Computed values

rev-vdW-DF2 run on decomposition of surface-bound MoO2I2 to surface-bound MoO2I and I on Mo(110) with 10.7 coadsorbed H atoms per nm², 1.12 nm² cell finished: dTS(Mo-I), breaking bond = 3.67 Å, imaginary frequency of the transition state (magnitude, rigid slab) = 36 cm^-1, net Bader charge of the adsorbate at the transition state = -1.79 e, change in forward activation energy on including zero-point energy = -0.01 eV